Calculated properties

thermal ALD of nickel on a Ni(111) surface from Ni(iPr-dad)2 (iPr-dad = 1,4-diisopropyl-1,4-diazabutadiene) followed by N2H4, doses: 10 Pa for 2 s then 100 Pa for 10 s, with 5 s purges, iPr-dad: 1,4-diisopropyl-1,4-diazabutadiene by a mean-field microkinetic model on rev-vdW-DF2 (worse than guessing on published processes) (remark: this model missed its lab check; the model has no sink for the precursor's carbon, so any that stays limits growth; saturation is unsure, as dense layers rebuild the surface; no growth of Ni, with solid C favoured; that may be false, as this functional puts deposition too far uphill) => net Ni growth per cycle (100 °C) 0.00 atoms/nm²